Calculated properties

polar orthorhombic (Pca21) HfO2 with Ce on 6.25% of the cation sites, (001) film at -1% biaxial strain, one quasi-random Hf30Ce2O64 cell, single domain, axis 1 the long one and 3 along the polarization as counted from fluorite
functional: r2SCAN+rVV10
remark: not checked against measurements
piezoelectric constant e33: -1.20 C/m²
piezoelectric constant e31: -1.17 C/m²
piezoelectric constant e32: -1.44 C/m²
piezoelectric constant e15: -0.09 C/m²
piezoelectric constant e24: 0.71 C/m²

gaseous AlH3(C2H4)
functional: PBE0-D3(BJ)
Al-H distance (centre to ligand): 1.591 Å
Al-C distance (centre to ligand): 2.501 Å
intrinsic atomic orbital charge on the central Al: 0.55 e
Bader charge on the central Al: 2.23 e